Computed values

formula  space group  system  theory  remark  result
monoclinic hafnium dioxide  P21/c, monoclinic  substitutional Al impurity at the Hf site, charge -1, atom: Hf with 7 O at 2.05 to 2.25 Å, 3.7 Å from the defect  r²SCAN ΔSCF  such values missed their lab check, which had only other elements; the frozen core may make Hf's shifts 10 to 20% too large  Hf 4f BE shift vs. pristine crystal -0.40 eV; initial-state contribution to the Hf 4f core-level shift relative to the perfect crystal -0.40 eV; final-state term of the Hf 4f CLS (referenced to the defect-free bulk) 0.00 eV
(43-72) twin boundary of hexagonal close-packed Ru  -  -  DFT-r2SCAN  not checked against measurements  W_sep 5.02 J/m^2
amorphous SiO2 with 4.1 OH per nm², carrying the product of O-H* + Ru(dmpd)2 → O-Ru(dmpd)* + Hdmpd  -  H2 adsorbed, 1.45 nm² cell  rev-vdW-DF2//r²SCAN+rVV10  not checked against measurements; one patch of a glass that a learned potential made; the precursor's own reaction is doubtful; the slab has a lower form  molecular adsorption energy (negative if bound) -0.51 eV
amorphous InGaZnO4 of low density (4.75 g/cm³)  -  O atom (bonded to 1 Ga and 2 Zn at 1.82 to 1.95 Å), defect-free, quenched sample 7  DFT-r2SCAN  such values missed their lab check; a learned potential made the glass  ¹⁷O quadrupole coupling constant (C_Q) 4.72 MHz; electric-field-gradient (EFG) asymmetry η 0.44